| formula | space group | case | functional | remark | result |
|---|---|---|---|---|---|
| Cu(111) without adsorbates | - | one impact of a neutral 25 eV Ne atom, incidence along the surface normal, impact parameters of 0.71 Å and 1.90 Å with respect to two first-layer Cu atoms, surface temperature 0 K, depth counted downward from the top host atom | r2SCAN molecular dynamics | the pseudopotentials make the closest collision's repulsion too low; one trajectory, not a mean | kinetic energy of the projectile (at 0.8 fs) 25.01 eV; kinetic energy of the projectile (at 5 fs) 24.94 eV; kinetic energy of the projectile (at 9.3 fs) 24.52 eV; kinetic energy of the projectile (at 13.6 fs) 21.76 eV; kinetic energy of the projectile (at 18.7 fs) 7.93 eV; kinetic energy of the projectile (at 19.9 fs) 6.50 eV |
| zinc blende gallium arsenide | No. 216 | N atom occupying an As lattice site neighboring a Se atom occupying an As lattice site, Cs-symmetric defect, net charge +1 | HSE06 at r2SCAN's lattice | - | mean distance from N to 4 Ga neighbours (for the defect's N, 64-site cell, one k-point) 2.073 Å |
| bulk SnF4 | I4/mmm | etch reaction SnF4(s) + 2 THF(g) → SnF4(THF)2(g) | r2SCAN+rVV10 | - | overall reaction energy per atom removed -0.14 eV |
| Al diffusion along the Σ5 (001) twist grain boundary in bcc Mo | - | - | DFT-PBEsol | the same calculation in r2SCAN missed its lab check | segregation energy from its most stable site in bulk Mo (negative if bound) -0.21 eV |